First-principles data

Crystal	Symmetry	Case	Functional	Remark	Result
MoRh₆Ge	P4/mmm, tetragonal	-	r2SCAN	-	average DOS within approximately ±0.4 eV of the Fermi level 0.649 states/eV per atom
Rb₅Hg₁₉	I4/m, tetragonal	neutral Hg interstitial (Hgᵢ), 24-atom cell	v2-sregTM	-	average DOS within approximately ±0.4 eV of the Fermi level 0.389 states/eV per atom
CaRhGa₃	I4mm, tetragonal	-	HSE06	-	average DOS within approximately ±0.4 eV of the Fermi level 0.401 states/eV per atom
TaWIr6	P4/mmm	neutral Ir vacancy (site 2 of 2), 32-atom cell	SOGGA	-	average DOS within approximately ±0.4 eV of the Fermi level 0.468 states/eV per atom
Mg₂Al₃B₁₀	P6/mmm, hexagonal	Ag incorporated on the Mg sublattice (Ag_Mg), 12.5% Ag	HSE06	doubtful: differences from other cells or methods may come from unequal k-meshes, smearings or other settings	average DOS within approximately ±0.4 eV of the Fermi level 0.088 states/eV per atom
Ni3CuS8	R-3	Zn substituting for Ni, 1 in 6	r2SCAN	doubtful: the cells may be in different spin or electronic states, so their differences needn't come from the stated change	average DOS within approximately ±0.4 eV of the Fermi level 0.270 states/eV per atom
Ta₃W₂Mo	Pm, monoclinic	neutral vacant W site (Va_W) (8-fold site), 36-atom cell	MS0	-	average DOS within approximately ±0.4 eV of the Fermi level 0.795 states/eV per atom
RuNiAl₁₂	Amm2, orthorhombic	neutral Ni interstitial (Niᵢ), 28-atom cell	HSE06	-	average DOS within approximately ±0.4 eV of the Fermi level 0.329 states/eV per atom
MnGa4Al	I4/mcm	neutral Al-on-Mn antisite, 24-atom cell	HSE06	-	average DOS within approximately ±0.4 eV of the Fermi level 0.292 states/eV per atom; spin polarization around the Fermi energy -30.99 %; M_tot per cell 7.176 Bohr magnetons; largest atomic spin magnetic moment 3.093 Bohr magnetons
VMoIr₆	P6̄m2, hexagonal	neutral O at an interstitial site (Oᵢ), 24-atom cell	r²SCAN+D3(BJ)	-	average DOS within approximately ±0.4 eV of the Fermi level 0.499 states/eV per atom
Pt₂Cu₃	P4₂/m, tetragonal	Au incorporated on the Pt sublattice (Au_Pt), 1 in 12	HSE12s	-	average DOS within approximately ±0.4 eV of the Fermi level 0.288 states/eV per atom
GaB₄P₅	R3m, rhombohedral	neutral Ga interstitial (Gaᵢ), 40-atom cell	r²SCAN+SOC	doubtful: the average over energy may be far from the value at the Fermi level itself, and can even change the other way	average DOS within approximately ±0.4 eV of the Fermi level 0.070 states/eV per atom
Mg₂In₃MnS₈	R3̄m, rhombohedral	Ca incorporated on the Mg sublattice (Ca_Mg), 1 in 4	HSE12s	-	average DOS within approximately ±0.4 eV of the Fermi level 0.052 states/eV per atom; spin polarization around the Fermi energy 95.72 %; M_tot per cell 8 Bohr magnetons; largest atomic spin magnetic moment 4.643 Bohr magnetons
Zr₆Sn₂O	P4/mnc, tetragonal	neutral Sn on the Zr site (Sn_Zr) (14-fold site), 36-atom cell	PBEsol	-	average DOS within approximately ±0.4 eV of the Fermi level 0.742 states/eV per atom
Sr₂MgAu₄Ge₃	P4̄m2, tetragonal	neutral O at an interstitial site (Oᵢ), 30-atom cell	r²SCAN+rVV10	-	average DOS within approximately ±0.4 eV of the Fermi level 0.351 states/eV per atom
YRuIrSi₂	I4̄m2, tetragonal	-	r²SCAN+D3(BJ)	-	average DOS within approximately ±0.4 eV of the Fermi level 0.322 states/eV per atom
YbNi4P2	P42/mnm	neutral Ni-on-P antisite, 28-atom cell	r2SCAN	doubtful	average DOS within approximately ±0.4 eV of the Fermi level 1.755 states/eV per atom
MgSc₂Mn	P4/mmm, tetragonal	-	HSE06	-	average DOS within approximately ±0.4 eV of the Fermi level 0.625 states/eV per atom; spin polarization around the Fermi energy -23.89 %; largest atomic spin magnetic moment 3.845 Bohr magnetons
Pd₃Ni₃Sn₂	Pmmm, orthorhombic	neutral Ni on the Pd site (Ni_Pd) (next to 4 Ni, 4 Pd and 4 Sn), 32-atom cell	HSE06	-	average DOS within approximately ±0.4 eV of the Fermi level 0.462 states/eV per atom
bcc Au	-	substitutional Co atom (Co_Au), 6.25% Co	PBEsol	-	average DOS within approximately ±0.4 eV of the Fermi level 0.485 states/eV per atom; spin polarization around the Fermi energy -39.71 %; M_tot per cell 1.521 Bohr magnetons; largest atomic spin magnetic moment 1.724 Bohr magnetons
PbSn₂HgTe₄	P2/m, monoclinic	-	optPBE-vdW	-	average DOS within approximately ±0.4 eV of the Fermi level 0.369 states/eV per atom
HfTiWGe₆	P2, monoclinic	neutral vacant Hf site (Va_Hf), 36-atom cell	PBEsol	-	average DOS within approximately ±0.4 eV of the Fermi level 0.365 states/eV per atom
Sr₂Pt₄Ga₃Si	C222, orthorhombic	Ge incorporated on the Ga sublattice (Ge_Ga) (4-fold site), 1 in 9	optB88-vdW	-	average DOS within approximately ±0.4 eV of the Fermi level 0.438 states/eV per atom
Fe₁₁Si	C2/m, monoclinic	Co incorporated on the Fe sublattice (Co_Fe) (site 1 of 5), 1 in 33	r2SCAN	-	average DOS within approximately ±0.4 eV of the Fermi level 0.573 states/eV per atom; spin polarization around the Fermi energy -38.96 %; M_tot per cell 83.39 Bohr magnetons; largest atomic spin magnetic moment 2.797 Bohr magnetons